Calculated properties

an adsorbed CHC layer on Sc/Si-terminated ScSi(010) (lattice constants c < a < b) (supercell area of 1.16 nm²) was studied in optB88-vdW//rev-vdW-DF2 (remark: not checked against measurements), where its E_f per adsorbate at 0.9 nm⁻² (average, referenced to CH4(g) and H2(g)) equals 2.87 eV, its E_f per adsorbate at 1.7 nm⁻² (average, referenced to CH4(g) and H2(g)) equals 2.82 eV, its E_f per adsorbate at 2.6 nm⁻² (average, referenced to CH4(g) and H2(g)) equals 2.96 eV, its E_f per adsorbate at 4.3 nm⁻² (average, referenced to CH4(g) and H2(g)) equals 3.09 eV, its E_f per adsorbate at 5.2 nm⁻² (average, referenced to CH4(g) and H2(g)) equals 3.14 eV and its E_f per adsorbate at 6.0 nm⁻² (average, referenced to CH4(g) and H2(g)) equals 3.18 eV.

Within transition-state theory on HSE06-D3(BJ)//r2SCAN+rVV10, the reaction (O)2GaEt* + H2O → (O)2Ga(OH)* + C2H6 (co-reactant's ligand exchange; following O-H* + GaEt3 → O-GaEt2* + C2H6 and then O-H* + O-GaEt2* → (O)2GaEt* + C2H6; the grafted Ga is bonded to two O and two OH of the surface) on hydroxylated β-Ga2O3(010), with 5.8 terminal OH and 5.8 bridging OH per nm² (1.37 nm² cell) (remark: r2SCAN+rVV10 missed its lab check on barriers; a higher saddle may lie on the way; the barrier may be largely the molecule's release from another site) is found to have a base-10 logarithm of the per-site rate (s⁻¹, per free site) of barrier crossing from the gas at 1 Torr and 200 °C of -2.7, a base-10 logarithm of the per-site rate (s⁻¹, per free site) of barrier crossing from the gas at 1 Torr and 300 °C of -2.0, a base-10 logarithm of the per-site rate (s⁻¹, per free site) of barrier crossing from the gas at 1 Torr and 400 °C of -1.5, a log10 k (s⁻¹) for barrier crossing from the adsorbed state, 100 °C of -5.5, a log10 k (s⁻¹) for barrier crossing from the adsorbed state, 200 °C of -1.7 and a log10 k (s⁻¹) for barrier crossing from the adsorbed state, 300 °C of 0.8.

The reaction O-H* + Mo(C6H6)2 → O-Mo(C6H6)(C6H6·H)* on hydroxylated monoclinic ZrO2 (-111) surface with a bridging OH density of 4.5 nm⁻² (surface cell area 1.33 nm²) was studied in rev-vdW-DF2//r2SCAN+rVV10 (remark: not checked against measurements; a structure isn't fully relaxed), where its E(adsorbed products) − E(separated reactants) equals 0.09 eV.

The reaction O-H* + Mo(MeCp)(CO)2(NO) → O-Mo(CO)2(NO)* + MeCpH (Mo(MeCp)(CO)2(NO) = dicarbonyl(methylcyclopentadienyl)(nitrosyl)molybdenum) at a full inhibitor layer of acetic acid (bound by AcOH + OH* → C2H3O2* + H2O; 5.4 per nm²), less one molecule per cell, on amorphous Al2O3 with 7.2 OH/nm² (surface cell area 1.11 nm²) was studied in r2SCAN+rVV10 (remark: not checked against measurements; one patch of a glass that a learned potential made; the reference layer relaxed to a lower form; the slab has a lower form), where its E(adsorbed products) − E(separated reactants) equals 1.40 eV and its ΔEr for non-interacting reactants going to non-interacting products equals 1.98 eV.

Sc3Ni4Ge4 (space group Immm) (r2SCAN structure, axes a < b < c) was studied in r2SCAN + spin-orbit coupling + Boltzmann transport with a constant mean free path (remark: not checked against measurements), where its transverse orbital magnetoresistance Δρ/ρ at Bλ = 100 T nm (averaged over three axes) equals 2.7 %, its transverse orbital magnetoresistance Δρ/ρ at Bλ = 1000 T nm (averaged over three axes) equals 65 %, its orbital Δρ∥/ρ0 averaged over three axes at Bℓ = 100 T·nm equals 1.2 % and its orbital Δρ∥/ρ0 averaged over three axes at Bℓ = 1000 T·nm equals 23 %.

Si migration by the interstitial mechanism in ZrN (space group Fm-3m) was studied in DFT-r2SCAN (remark: not checked against measurements), where its E_int − E_min, with E_int for the true interstitial and E_min for the lowest-energy form, on a host site equals 1.93 eV.

Within ωB97X-D3(BJ), gaseous MgH(NEtMe)⁻ (doublet, anion of: (ethylmethylamido)hydridomagnesium) is found to have a zero-point vibrational energy (ZPVE) of 3.082 eV.

HCl adsorbed at the bare TiN(111) surface terminated by Ti atoms (adsorbed as the whole molecule, 1.08 per square nanometre) was studied in rev-vdW-DF2 (remark: at best metastable, as a reacted form is lower in r2SCAN+rVV10), where its min. d(Cl–Ti), adsorbate Cl to surface Ti equals 2.59 Å.

A Hf dopant on a B site in cubic BAs (space group F-43m, #216) (charge state +1, off-center Hf, free-carrier scattering neglected, defect concentration 1×10²⁰ cm⁻³) was studied in HSE06 (partly with r2SCAN force constants) + T-matrix and Boltzmann transport (remark: the same calculation in r2SCAN missed its lab check on dopants that give free carriers; from a small supercell, whose images affect the defect strongly), where its phonon thermal conductivity kph at 300 K for a Casimir length of 20 nm equals 15.2 W m⁻¹ K⁻¹, its phonon thermal conductivity kph at 300 K for a Casimir length of 100 nm equals 30.3 W m⁻¹ K⁻¹ and its phonon thermal conductivity kph at 300 K for a Casimir length of 1000 nm equals 45.2 W m⁻¹ K⁻¹.

HfO2:Al,Ge (Pbcn, cation fractions 12.5% Al and 6.25% Ge, compensating V_O on 3.12% of O sites) (stress-free, Hf26Al4Ge2O62 SQS supercell, one configuration) was studied in HSE06 on r2SCAN+rVV10 geometries (remark: not checked against measurements), where its theoretical band gap (counting any defect levels) equals 5.0 eV.

A Zn atom (neighbours O at 1.90, 1.97 and 1.98 Å; nearest metal Ga at 2.79 Å; 1.99 Å from the defect) at an O vacancy (charge +1; the missing O was bonded to 1 Ga and 3 Zn; nearest metals Ga at 1.6 Å, Zn at 2.0 Å, Zn at 2.0 Å, Zn at 2.6 Å and Zn at 3.5 Å) in amorphous oxide with a metal composition of In:Ga:Zn = 1:3:6 was studied in LAK on r2SCAN geometries (remark: a learned potential made the glass; this form is never the stable one in HSE06), where its s-projected atomic spin population (PAW sphere) equals 0.016 electrons, its l = 1 projected spin population in the atom's PAW augmentation sphere equals 0.032 electrons and its nd↑ − nd↓ in the atom's PAW sphere equals 0.024 electrons.

tetragonal (P42/nmc) Hf0.5Zr0.5O2:Ca with Ca at a cation-site fraction of 6.25% and compensating V_O at an O-site fraction of 3.12% (epitaxially strained to the (001) plane of the polar phase at +2% biaxial strain, in its own lowest-energy orientation, single Hf15Zr15Ca2O62 SQS) was studied in DFT-r2SCAN (remark: not checked against measurements; the tetragonal cell is distorted, and is tetragonal only on average), where its tr(ε∞)/3 equals 4.70.

Within PBE0-D3(BJ)//ωB97X-D3(BJ), the gas-phase ion-pair formation e⁻ + InCl2(SMe) → InCl2⁻ + SMe⁺ + e⁻ (remark: not checked against measurements) is found to have a thermochemical onset at 0 K of 8.61 eV.

an unsupported (110) thin film of polar orthorhombic HfO2 (space group Pmn21) with a thickness of 5 metal-atom layers (indexed with a = 3.4 Å, b = 5.1 Å, c = 3.8 Å, slab cell relaxed in plane, per-area values normalized to the as-cut area, no adsorbates) was studied in r2SCAN+rVV10 (remark: this method missed its lab check; the film left that phase as it relaxed, and what it became depends on the search), where its cation layer 1–2 spacing change vs. bulk (layer 1 at surface, avg. of both sides) equals 5.7 % and its cation layer 2–3 spacing change vs. bulk (layer 1 at surface, avg. of both sides) equals 8.5 %.

Within DFT-HSE06, a F dopant on a Te site in rhombohedral Bi2Te3 (substitutional site 3a, coordination number 6 with Bi ligands, mean bond length at the site 3.27 Å) (remark: this method missed its lab check) is found to have a max. stable charge state q of 1 e and a minimum stable charge state of -1 e.

Within optB88-vdW//rev-vdW-DF2, the H-transfer step from adsorbed AlHCl2 to the Ru(0001) surface, AlHCl2* → AlCl2* + H* (remark: this method puts whole depositions too far uphill) is found to have an energy change of the surface reaction, each species adsorbed on its own of 0.06 eV.

gaseous SiH2F (name: fluorosilyl radical) was studied in ωB97X-D3(BJ), where its centre-to-ligand Si–H distance equals 1.488 Å, its internuclear separation R(Si–F) equals 1.610 Å, its F–Si–H interatomic angle equals 108 deg and its ∠H–Si–H equals 111 deg.

Within rev-vdW-DF2, CHNH2(ads) → CNH2(ads) + H(ads) on Al-terminated Al3Ta(110) is found to have a r(C···H) of the scissile bond in the transition structure of 1.50 Å, an absolute value of the transition-state imaginary frequency, frozen slab of 200 cm^-1, a net adsorbate charge at the transition state from Bader analysis of -1.36 e and a ZPE difference between transition state and initial state of -0.18 eV.

An O atom (bonded to 4 In; 3.12 Å from the defect) at an O vacancy holding two H (charge +2; as one H on metal and a hydroxyl; the missing O was bonded to 1 In and 3 Zn; nearest metals In at 2.0 Å, Zn at 2.1 Å, Zn at 2.3 Å, Zn at 2.8 Å and Zn at 3.1 Å) in amorphous oxide with a metal composition of In:Ga:Zn = 3:1:1 was studied in HSE06 on r2SCAN geometries (remark: such values missed their lab check; a learned potential made the glass), where its ¹⁷O quadrupolar coupling constant C_Q equals -2.65 MHz.

e + AlH(NH3) → NH3 + AlH+ + 2e (dissociative ionization, gas phase) was studied in ωB97M-V//ωB97X-D3(BJ) (remark: not checked against measurements), where its thermochemical onset at 0 K equals 8.69 eV.

Within DFT-r2SCAN, an O atom (neighbours Ga at 1.89 Å (which has 5 O), Zn at 2.02 Å (4 O), In at 2.04 Å (5 O)) in low-density amorphous structure of InGaZnO4 at 5.53 grams per cubic centimetre (non-defective cell, melt-quench realization 7) (remark: not checked against measurements; a learned potential made the glass) is found to have an O 1s XPS binding energy shift (initial-state approximation) referenced to the mean of all O sites in the defect-free film of -0.03 eV.

the gas-phase ion-pair formation e⁻ + SiF2BrI → SiF2I⁺ + Br⁻ + e⁻ was studied in r2SCAN-D4//ωB97X-D3(BJ) (remark: not checked against measurements), where its thermochemical onset at 0 K equals 8.86 eV.

an orthorhombic (Pca2_1) Hf0.5Zr0.5O2(001) ferroelectric capacitor with W(110) electrodes at zero bias (abrupt single-domain model, ordered alloy of 8 cation layers, bcc W coherently strained to the film, cubic fluorite as the polarization reference, full Al substitution of the terminal cations and 1/2 O vacancies per terminal cation at the top interface, polarized downward) was studied in PBEsol with a finer k-mesh on r2SCAN+rVV10 geometries (remark: the same calculation in HSE06 missed its lab check), where its n-type Schottky barrier with polarisation pointing away from the interface equals 2.12 eV, its conduction-band offset from the electrode Fermi level (P toward the interface) equals 1.71 eV, its Φp (P pointing away from the interface) equals 1.95 eV and its Φp (P pointing toward the interface) equals 2.36 eV.

An In atom (bonded to 6 O; 3.24 Å from the defect) at an O vacancy holding one H (charge +1; as H on metal; the missing O was bonded to 3 In and 1 Ga; nearest metals In at 2.2 Å, In at 2.3 Å, Zn at 2.8 Å, In at 2.8 Å and Ga at 3.3 Å) in amorphous oxide with a metal composition of In:Ga:Zn = 4:1:1 was studied in HSE06 on r2SCAN geometries (remark: such values missed their lab check, which had only other elements; a learned potential made the glass), where its indium-115 quadrupolar coupling C_Q equals -187 MHz.

acid hydrolysis of the B-O bond in B(OH)2-OSi(OH)3 (a borosilicate glass cluster model) with H3O⁺ in aqueous solution (1 further explicit water, etchant at 1 mol/L, associative path) was studied in r2SCAN-D4/SMD//B3LYP-D4 (remark: this method missed its lab check; with so few waters the separated reactants lie too high, so the etchant seems too reactive), where its activation free energy at 25 °C (largest rise from the reactants or any earlier minimum) equals 72.3 kJ mol⁻¹ and its log10 of the pseudo-first-order Eyring rate constant per bond in s⁻¹ at 25 °C and 1 mol/L etchant equals 0.1.

The reaction [C5H4N]* + Mo(CO)6 → [C5H4N]Mo(CO)5* + CO at a full inhibitor layer of pyridine (bound by pyridine → C5H4N* + ½ H2; 4.6 per nm²) on clean Mo(110) surface (surface cell area 1.54 nm²) was studied in rev-vdW-DF2//r2SCAN+rVV10 (remark: not checked against measurements; a higher saddle may lie on the way; from a constrained structure, not a true saddle), where its TS energy relative to separated reactants equals 3.08 eV and its reaction barrier from the adsorbed state equals 3.44 eV.

the gas-phase reaction La(hfac)3 → La(hfac)2 + hfac (hfac: hexafluoroacetylacetonato) was studied in ωB97M-V//PBE0-D3(BJ) (remark: not checked against measurements), where its bond-breaking enthalpy at 298 K equals 462.3 kJ mol⁻¹, its reaction Gibbs energy, ΔrG, at T = 298 K and p = 1 bar equals 399 kJ mol⁻¹, its reaction Gibbs energy, ΔrG, at T = 500 K and p = 1 bar equals 352 kJ mol⁻¹ and its reaction Gibbs energy, ΔrG, at T = 700 K and p = 1 bar equals 304 kJ mol⁻¹.

The reaction SiH4(g) + H* → SiH3* + H2(g) (exchange with a surface group; the molecule's Si atom gives one of its own H atoms to the leaving group, and takes the surface's) at a surface Si atom on hydrogen-covered 4H-SiC(0001) (0.98 nm² supercell) was studied in ωB97M-V//r2SCAN+rVV10 (remark: not checked against measurements), where its E_ads before reaction (negative = bound) equals -0.17 eV, its energy change on going from the separated reactants to the separated products equals 1.85 eV, its energy of reaction from isolated reactants to adsorbed products, before any product desorbs equals 1.80 eV and its energy needed to release the adsorbed product into the gas phase equals 0.05 eV.

Antisite disorder in Al3Sc (space group Pm-3m) (long-range order parameter 0.49, where 1 is ordered and 0 random) was studied in DFT-PBEsol, where its minimum interatomic distance r_min for Sc-Sc pairs equals 2.87 Å, its shortest Sc–Al distance equals 2.79 Å and its minimum interatomic distance r_min for Al-Al pairs equals 2.68 Å.

Within HSE06 on r2SCAN geometries, an O atom (bonded to 4 In; 3.59 Å from the defect) at an O vacancy (charge +2; the missing O was bonded to 3 In; nearest metals In at 2.3 Å, In at 2.3 Å, In at 2.5 Å, In at 3.1 Å and In at 3.2 Å) in amorphous oxide with a metal composition of In:Ga:Zn = 10:1:1 (remark: such values missed their lab check; a learned potential made the glass; the sign means little, as η is near 1) is found to have a ¹⁷O quadrupolar coupling constant C_Q of 1.31 MHz.

Within DFT-r2SCAN, interstitial hydrogen in amorphous indium gallium zinc oxide (In:Ga:Zn = 2:1:2) (H bound to Zn/Ga at 1.68/1.99 Å, q = 0, no O closer to H than the one at 2.15 Å) (remark: a learned potential made the glass) is found to have a H Bader charge of -0.18 e.

solid Ga(C3H9Sb)Cl3 (C3H9Sb has SMILES [CH3][Sb]([CH3])[CH3]) (molecular solid, orthorhombic Pnma, 4 formula units per unit cell) was studied in PBE0-D4//rev-vdW-DF2 (remark: the same calculation in rev-vdW-DF2 missed its lab check on differences between like compounds), where its magnitude of the static lattice energy (vibrations neglected) equals 131.1 kJ mol⁻¹, its Δ_subH at 298 K equals 125.0 kJ mol⁻¹ and its D4 dispersion contribution to the static sublimation energy equals 96.7 kJ mol⁻¹.